Crystal, Symmetry, Case, Theory, Remark, Result
two-atom system of uncharged Mg and Ca in free space, -, "lowest-energy state found, zero impact parameter, as a function of c.m. collision energy", scalar-relativistic MP2, "not checked against measurements; less sure, as one determinant describes the pair poorly", classical turning point at 1 eV 2.859 Å; classical turning point at 3 eV 2.261 Å; classical turning point at 10 eV 1.652 Å
Zn impurity at the Σ9 (221)[1-10] symmetric tilt grain boundary in face-centered cubic Cu, -, "replacing Cu at the most open boundary site, coverage of one solute atom per 0.77 nm²", r2SCAN, this method missed its lab check, segregation energy from substitutional solution in bulk copper (negative when the solute is bound) -0.04 eV
Al3Sc, "Pm-3m, no. 221", "atomic site-swapping disorder, S_LRO = 0.90, versus 1 for the ordered crystal and 0 for random site occupancy, static ions, orientational average", PBEsol + Kubo-Greenwood, not checked against measurements, residual electrical resistivity 46.5 μΩ-cm
amorphous InGaZnO4, -, "O atom (bonded to 2 Ga and 1 Zn; 2.77 Å from the defect) at an O vacancy (charge 0; the missing O was bonded to 3 In and 1 Ga; nearest metals In at 1.7 Å, In at 2.2 Å, Ga at 2.2 Å, In at 2.3 Å and Ga at 3.5 Å)", LAK on r2SCAN geometries, such values missed their lab check; a learned potential made the glass; it may ionize in a larger cell, C_Q(¹⁷O) 4.37 MHz
zinc-blende ZnSe, "F-43m, no. 216", hydrogen interstitial, DD-RSH-CAM, -, "d_min(H–Se), q = +1 1.47 Å; d_min(H–Zn), q = -1 1.76 Å"
amorphous oxide with a metal composition of In:Ga:Zn = 1:1:4, -, "O atom (bonded to 4 Zn; 2.95 Å from the defect) at an O vacancy holding one H (charge +1; as H on metal; the missing O was bonded to 1 Ga and 3 Zn; nearest metals Ga at 1.7 Å, Zn at 1.9 Å, Zn at 2.5 Å, Zn at 2.6 Å and Zn at 3.2 Å)", r2SCAN, "not checked against measurements; a learned potential made the glass; includes a lasting rearrangement of the glass; without the cell's charged background, about 0.2 eV higher per unit of positive charge; with the core hole its sign may differ", initial-state O 1s binding energy relative to the average for oxygen in the defect-free film -0.12 eV; initial-state O 1s core-level binding energy shift relative to the same atom in the defect-free structure -0.14 eV
CF4 adsorbed on bare monoclinic ZrO2(-111), -, "coverage 0.75 per nm², intact", HSE06-D3//r2SCAN+rVV10, not checked against measurements, "energy of adsorption, negative when adsorption is favorable -0.29 eV"
SiH3(NMe2) adsorbed on bare anatase TiO2(101), -, molecularly adsorbed at 0.86 per nm², RPA@PBEsol//r2SCAN+rVV10, not checked against measurements, "energy of adsorption, negative when adsorption is favorable -1.04 eV"
"(P, N) co-doped rutile TiO2 with 1 P replacing Ti and 1 N replacing O in 8 formula units", -, "lowest-energy configuration found, zero stress, space group P1", r2SCAN+rVV10, not checked against measurements, mean distance between phosphorus and its coordinating neighbours 1.575 Å; shortest nearest-neighbour bond length at P sites 1.551 Å; effective CN of P atoms 3.9; maximum phosphorus offset with respect to its site in the ideal structure 0.68 Å; mean distance between titanium and its coordinating neighbours 1.941 Å; shortest nearest-neighbour bond length at Ti sites 1.779 Å
gaseous SiHClBrI, -, name: bromochloroiodosilane, binary-encounter-Bethe (BEB) theory on Hartree-Fock orbitals with an ωB97M-V threshold, not checked against measurements, Maxwellian electron-impact ionization rate coefficient at Te = 2 eV 4.3e-16 m³/s; Maxwellian electron-impact ionization rate coefficient at Te = 3 eV 3.6e-15 m³/s; Maxwellian electron-impact ionization rate coefficient at Te = 5 eV 2.3e-14 m³/s; Maxwellian electron-impact ionization rate coefficient at Te = 10 eV 1.2e-13 m³/s
decomposition of the PH adsorbate to H and P adatoms on ruthenium (0001), -, -, harmonic transition-state theory on optB88-vdW//rev-vdW-DF2, the same calculation in rev-vdW-DF2 missed its lab check on barriers, "log10 of the rate constant of the forward reaction in s⁻¹ at 200 °C 12.4; log10 of the rate constant of the forward reaction in s⁻¹ at 300 °C 12.6; log10 of the rate constant of the forward reaction in s⁻¹ at 400 °C 12.7; log10 of the reverse rate constant in s⁻¹ at 300 °C, per site at unit coverages 7.4"
Mo single atom + V_S(top) in free-standing 1T-SnS2 monolayer, -, at the transition state for crossing the sheet, r2SCAN+rVV10, "the highest hop lies on one face, not in the crossing", E_def of the sheet 2.18 eV